DFT results

Calculations on Li3Ag3In2Al4Se12 in I-4 with DFT (LDA) (remark: doubtful) yield a hole eff. mass (directional harmonic avg.) of 0.504 m₀.

With DFT (r2SCAN), we obtain for Mo2RuAg in #99 a ΔH_f of 0.43 eV per atom.

With HISS, we obtain for Ti3Mo2 in #166 (+2% biaxial (0001) strain at constant perpendicular cell length) (remark: without LO-TO splitting) a maximum zone-center phonon frequency (no LO-TO splitting) of 277 cm-1.

Calculations on BaAlGa2Si in #107 with DFT (LDA) yield a DOS near E_F (about ±0.4 eV) of 0.288 states/eV per atom and a max. Γ phonon freq. (computed cell) of 364.9 cm-1.